unmodified aluminum (111), ordered monolayer of the carboxylic acid C12H24O2 (R-COOH → RCOO* + ½ H2, R = undecyl), 4.15 molecules per nm², 2 per cell by optB88-vdW on rev-vdW-DF2 geometries (remark: this kind of calculation missed its lab check; such changes were mostly too negative; noisy by about 0.05 eV; a thicker slab binds a little more weakly) => work function shift ΔΦ on coating -1.41 eV
an O vacancy near the interface of orthorhombic HfO2(100) on amorphous SiO2, 0.3 Å into the orthorhombic HfO2 from interface 2, at a site bonded to 2 Hf + 1 Si, Fermi level at the VBM of orthorhombic HfO2, against O2 molecules by r2SCAN meta-GGA (remark: one site in one model; a nearby site is lower; a lower state of another sort isn't counted; not checked against measurements) => E<sub>f</sub> (q = +1) 4.00 eV
inward diffusion of O at the Ru(10-11) surface, 1.5 O atoms/nm², from its most stable site up to 2.15 Å deep to that 2.15 to 4.3 Å deep by RPBE on rescaled rev-vdW-DF2 geometries (remark: the same calculation in rev-vdW-DF2 missed its lab check) => overall classical barrier height (ZPE excluded) 2.18 eV
non-crystalline Ga-Zn oxide of metal composition Ga:Zn = 2:1, Zn atom (bonded to 4 O; 3.97 Å from the defect) at interstitial H (charge -1; as H on metal; nearest metals Ga at 1.6 Å, Zn at 1.8 Å, Zn at 3.0 Å, Ga at 3.4 Å and Ga at 3.4 Å) by LAK on r²SCAN geometries (remark: such values missed their lab check; a learned potential made the glass; usually not the lowest form at this charge) => ⁶⁷Zn quadrupolar coupling constant C_Q 18.3 MHz
monoclinic ZrO<sub>2</sub>, V<sub>O</sub>–Sc<sub>Zr</sub> complex, charge +2, spin 1/2, on the O site with 3 Zr at a mean 2.09 Å, about C1 symmetry, nucleus: O with 1 Sc at 2.17 Å and 2 Zr at 2.22 to 2.36 Å, with the most spin by HSE06 hybrid DFT => p contribution to the site's PAW-sphere spin magnetisation 0.641 electrons
gaseous InMe2(iPr-amd), name: (N,N'-diisopropylacetamidinato)dimethylindium by r²SCAN-D4//ωB97X-D3(BJ) (remark: not checked against measurements) => vertical IP 7.14 eV, adiabatic ionization energy (AIE) 6.81 eV
one added water molecule (whole or as two hydroxyls) in amorphous InGaZnO4 of low density (5.53 g/cm³), at a site beside a void where it rests at charge 0 as two hydroxyls, with O bonded to Zn at 1.96 Å, Zn at 2.00 Å, Zn at 2.02 Å, and O bonded to Zn at 2.00 Å, In at 2.11 Å by r2SCAN meta-GGA (remark: a learned potential made the glass; not checked against measurements, and a related check on crystals missed; one site in one model; includes a lasting rearrangement of the glass) => reaction energy for dissociation of the molecule into two hydroxyls -1.04 eV
Si(100)-(2×1), with one F on each dimer atom, one impact of a neutral 25 eV F atom, incident along the normal, on a line that passes 1.31 Å from Si 2.5 Å below the top and 0.63 Å from Si 3.9 Å below the top, slab at 0 K, depths below the host's highest atom, negative above it by r²SCAN molecular dynamics (remark: one trajectory, not a mean) => nearest-neighbor distance d<sub>NN</sub> of the projectile at 0.6 fs 2.86 Å, nearest-neighbor distance d<sub>NN</sub> of the projectile at 4.5 fs 2.47 Å, nearest-neighbor distance d<sub>NN</sub> of the projectile at 8.4 fs 2.20 Å, nearest-neighbor distance d<sub>NN</sub> of the projectile at 12.4 fs 2.10 Å, nearest-neighbor distance d<sub>NN</sub> of the projectile at 16.3 fs 2.19 Å, nearest-neighbor distance d<sub>NN</sub> of the projectile at 20.1 fs 2.46 Å